Computed values

With r²SCAN on HSE06 geometries, we obtain for the O vacancy complexed with a Ba-for-Hf substitution in monoclinic HfO<sub>2</sub> (P2<sub>1</sub>/c) (charge -3, spin 1/2, on the O site with 3 Hf at a mean 2.08 Å, about C1 symmetry, nucleus: Hf with 7 O at 2.05 to 2.24 Å, 3.49 Å from the atom with the most spin) (remark: hardly checked against measurements for such a metal; the orbital term is left out, and may be large; the isotropic part lacks core polarization) an isotropic hyperfine coupling constant of ¹⁷⁷Hf of 11.5 MHz and a ¹⁷⁷Hf anisotropic hyperfine parameter b (A∥ = a + 2b) of 0.47 MHz. With HSE06, we obtain for a C-for-O substitution complexed with an Al-for-Zr substitution in HfZrO<sub>4</sub> (hafnium zirconium oxide) (Pc) (polar orthorhombic phase, Hf and Zr in alternate (001) planes, charge 0, spin 1/2, on the O site with 1 Hf and 2 Zr at a mean 2.11 Å, about C1 symmetry, nucleus: Hf with 7 O at 2.09 to 2.24 Å, 3.11 Å from the atom with the most spin) (remark: the isotropic part lacks core polarization) an isotropic hyperfine coupling constant of ¹⁷⁷Hf of 21.4 MHz and a ¹⁷⁷Hf anisotropic hyperfine parameter b (A∥ = a + 2b) of 1.26 MHz.